Na2MnSnBr6 (space group R3), neutral Na-on-Sn antisite, 40-atom cell, from the pure elements / r2SCAN+rVV10 / formation energy E_f: -1.48 eV